Calculated properties

Task: estimate the SevenNet-0 (machine-learned potential) result for Tl4MnSnF12 (space group R-3m) (at 8 GPa).
Answer: atomic volume 14.5 Å³ per atom

Q: What does r2SCAN0 give for PSbSiZn (space group I2₁2₁2₁) (in the ZnSiSbAs lattice)?
A: The computed Eg is 1.88 eV.